Calculations on Ru$_2$GeAl (P4/mmm, #123) with LDA yield a N(E) within ~0.2 eV of E$_F$ of 0.482 states/eV per atom and a Fermi velocity averaged over the Fermi surface of 4.883 10⁵ m/s. With PBEsol, we obtain for Na2H6GeO6 (R-3) an enthalpy of formation of -1.40 eV atom⁻¹.